{"formula": "CuGaSe2", "sg": "P4/mmm", "xc": "DFT (PBE)", "ΔE_f [eV/atom]": -0.24, "experimental value": "CuGaSe2 (I-42d): formation enthalpy = -316.6 kJ/mol"}
{"formula": "InGaO3", "sg": "R-3c", "xc": "MACE-MPA-0 (machine-learned potential)", "ΔE_f [eV/atom]": -1.75}
{"formula": "CsFeSe2", "sg": "Immm", "case": "ferromagnetic", "xc": "WC", "remark": "doubtful: it includes the strain energy of another functional's geometry", "ΔE_f [eV/atom]": -0.65}
{"formula": "CoNiSi2", "sg": "Pmn2_1", "xc": "DFT (LDA)", "remark": "doubtful: it includes the strain energy of another functional's geometry", "ΔE_f [eV/atom]": -0.65}
{"formula": "Y2Pt2BiSb", "sg": "R3m", "xc": "DFT (PBE)", "ΔE_f [eV/atom]": -1.13}
{"formula": "TaNbP2", "sg": "Imm2", "xc": "PET-MAD-S 1.6+D3(BJ) (machine-learned potential)", "ΔE_f [eV/atom]": -1.11}
{"formula": "CdHgBr2I2", "sg": "P-4m2", "xc": "PBE+D3(BJ)", "ΔE_f [eV/atom]": -0.76}
{"formula": "Al2Nb", "sg": "P6/mmm", "xc": "RPBE", "ΔE_f [eV/atom]": -0.23}
{"formula": "Al3Ta3N8", "sg": "P-6", "xc": "SevenNet-l3i5 (machine-learned potential)", "ΔE_f [eV/atom]": -1.08}
{"formula": "Co2Rh", "sg": "I4/mcm", "xc": "PET-OMat-S (machine-learned potential)", "ΔE_f [eV/atom]": 0.39}
{"formula": "TiTaNbC3", "sg": "P-3m1", "case": "ordered P-3m1 structure with 33% unlike-atom pairs", "xc": "DFT (PBE)", "ΔE_f [eV/atom]": -0.75}
{"formula": "CaLa2S4", "sg": "I-42d", "xc": "DFT (PBEsol)", "ΔE_f [eV/atom]": -2.25}
{"formula": "zincblende CdTe", "sg": "F-43m", "xc": "PET-OMAD-S (machine-learned potential)", "ΔE_f [eV/atom]": -0.38, "experimental value": "formation enthalpy = -100.8 kJ/mol, or -0.5224 eV/atom (zincblende, 300 K)"}
{"formula": "Li2VNbS6", "sg": "R-3", "xc": "SevenNet-l3i5 (machine-learned potential)", "ΔE_f [eV/atom]": -0.80}
{"formula": "HfO2", "sg": "P42/nmc", "xc": "revPBE", "remark": "doubtful: it includes the strain energy of another functional's geometry", "ΔE_f [eV/atom]": -3.27, "experimental value": "HfO2 (phase not stated): formation enthalpy = -1094 kJ/mol, or -3.78 eV/atom"}
{"formula": "GeSb4Se4", "sg": "P-3m1", "xc": "DFT (PBEsol)", "remark": "doubtful: it includes the strain energy of another functional's geometry", "ΔE_f [eV/atom]": -0.18}
{"formula": "In2Ga3AlAs6", "sg": "P3m1", "xc": "DFT (r2SCAN)", "ΔE_f [eV/atom]": -0.42}
{"formula": "Bi4Se3", "sg": "R-3m", "xc": "DFT (PBEsol)", "ΔE_f [eV/atom]": -0.27}
{"formula": "SrHfS3", "sg": "Pm-3m", "xc": "LAK", "ΔE_f [eV/atom]": -1.97}
{"formula": "MgZnO2", "sg": "P3m1", "xc": "DFT (PBEsol)", "ΔE_f [eV/atom]": -2.10}
{"formula": "AgCrSe2", "sg": "R-3m", "xc": "PET-OMat-S (machine-learned potential)", "ΔE_f [eV/atom]": -0.30}
{"formula": "KAs4O6I", "sg": "P6/mmm", "xc": "MACE-MPA-0 (machine-learned potential)", "ΔE_f [eV/atom]": -1.45}
{"formula": "TiMnMoO7", "sg": "P-1", "xc": "PBE+U", "ΔE_f [eV/atom]": -2.34}
{"formula": "MgCdS2", "sg": "R3m", "xc": "PET-MAD-S 1.6 (machine-learned potential)", "ΔE_f [eV/atom]": -1.25}